DFT results

Q: What does r2SCAN give for Ti2Ta5 (R-3m)?
A: The density of states within about 0.2 eV of the Fermi level is 1.587 states/eV per atom.

Task: estimate the r2SCAN result for La2Ni4ZnAl3 (P-4m2).
Answer: density of states within about 0.2 eV of the Fermi level 0.769 states/eV per atom

Q: What does r2SCAN give for Y3CoC4 (C2/m) (on the lattice of Ca3CoC4)?
A: The density of states within about 0.2 eV of the Fermi level is 0.355 states/eV per atom, the shear modulus (Hill average) is 33.62 GPa, the Young's modulus (Hill average) is 88.14 GPa, the Poisson's ratio (Hill average) is 0.311, the longitudinal speed of sound in a polycrystal is 4.912 km/s and the transverse speed of sound in a polycrystal is 2.573 km/s.

Task: estimate the AM05 result for Co3Pt2 (P-3m1) (-0.75% biaxial strain in the (0001) plane).
Answer: density of states within about 0.2 eV of the Fermi level 0.957 states/eV per atom, spin polarisation near the Fermi level -38.07 % and largest spin moment on one atom 1.819 μB

Q: What does BLYP give for Y2ZrIr3 (P4/mmm)?
A: The density of states within about 0.2 eV of the Fermi level is 0.501 states/eV per atom.

Task: estimate the PBEsol+D3(BJ) result for InPbBi (Cm).
Answer: density of states within about 0.2 eV of the Fermi level 0.508 states/eV per atom

Task: estimate the r2SCAN+SOC result for SrZn2YTe4 (P2/m).
Answer: density of states within about 0.2 eV of the Fermi level 0.455 states/eV per atom

Task: estimate the PBEsol result for CaNi2As2 (P4/nmm) (-3% biaxial strain in the (001) plane) (remark: doubtful: the k-mesh, or the interpolation on it, may be too coarse).
Answer: density of states within about 0.2 eV of the Fermi level 0.563 states/eV per atom

Task: estimate the r2SCAN+SOC result for AgCu2Sn5 (Cm).
Answer: density of states within about 0.2 eV of the Fermi level 0.377 states/eV per atom

Q: What does PBEsol give for CeCoSi (P4/nmm) (+1.5% uniaxial strain along [001], other dimensions held) (remark: doubtful)?
A: The density of states within about 0.2 eV of the Fermi level is 1.625 states/eV per atom.

Task: estimate the r2SCAN result for CoZn6Pd (P4/mmm) (at 20 GPa).
Answer: density of states within about 0.2 eV of the Fermi level 0.430 states/eV per atom

Q: What does r2SCAN give for VSi (P213)?
A: The density of states within about 0.2 eV of the Fermi level is 0.447 states/eV per atom, the shear modulus (Hill average) is 85.45 GPa, the Young's modulus (Hill average) is 222.9 GPa, the elastic constant C11 is 317.0 GPa, the elastic constant C12 is 126.5 GPa and the elastic constant C44 is 79.45 GPa.